Computed values

| Crystal | Theory | Remark | Result |
|---|---|---|---|
| metathesis reaction GaF3 + AlH3 → GaHF2 + AlH2F in the gas phase | ωB97X-D3(BJ) | - | length of the reacting Ga–F bond in the first reactant 1.73 Å; MBO(Ga–F) for the reacting bond in the first reactant 1.06; Ga partial charge in the first reactant (Hirshfeld scheme) 0.83 e; d(Al–H) of the reacting bond in the second reactant 1.59 Å; Mayer bond order in reactant 2 of the Al–H bond involved in the reaction 0.95; Hirshfeld atomic charge q(Al) in the second reactant 0.49 e |
| gas-phase dissociative ionization e⁻ + Si(NHtBu) → Si + NHtBu⁺ (rearranged) + 2 e⁻ | CCSD(T)//ωB97X-D3(BJ) | not checked against measurements | 0 K thermochemical threshold energy 9.21 eV |